First-principles data

| compound | space group | method | result |
|---|---|---|---|
| PtNb₂Si₂ | Immm, No. 71 | HISS | lowest optical phonon frequency at Γ (imaginary shown as negative) 112.3 1/cm |
| AuSi | Immm, No. 71 | r2SCAN meta-GGA | E_form 0.09 eV atom⁻¹ |
| MgSrSi₄ | P6/mmm, No. 191 | PET-MAD-S 1.6 (machine-learned potential) | Hill shear modulus 29.97 GPa; isotropic Young's modulus in the Voigt–Reuss–Hill (VRH) scheme 74.46 GPa; stiffness matrix element C11 87.09 GPa; stiffness matrix element C12 49.16 GPa; stiffness matrix element C13 15.29 GPa; stiffness matrix element C33 100.9 GPa |
| SnGaSb | P-3m1, No. 164 | SevenNet-l3i5 (machine-learned potential) | E_form -0.04 eV atom⁻¹ |